Simulation summary

| Crystal | Space group | Theory | Direct absorption onset at α = 1 μm⁻¹ [eV] | Calculated E_onset − Eg [eV] | Direct absorption onset at α = 10 μm⁻¹ [eV] | Absorption coefficient at 589 nm from direct transitions [per μm] | Maximum theoretical PV efficiency for a 0.5-micrometer-thick absorber (direct absorption only) [%] |
|---|---|---|---|---|---|---|---|
| gillespite II (BaFeSi4O10) | - | r2SCAN+U shifted to the HSE06 gap | 4.94 | 0.83 | 6.74 | 0.00 | 0.0 |
| RbNaLi6Si2O8 | C2/m | r2SCAN shifted to the HSE06 gap | 7.29 | 0.66 | 7.86 | 0.00 | 0.0 |
| TlMnF6 | P-1 | r2SCAN+U shifted to the HSE06 gap | 4.28 | 1.03 | 4.44 | 0.00 | 0.3 |
| CsHgIBr2 | P21/m | r2SCAN+rVV10 shifted to the HSE06 gap | 3.21 | 0.03 | 3.64 | 0.00 | 2.7 |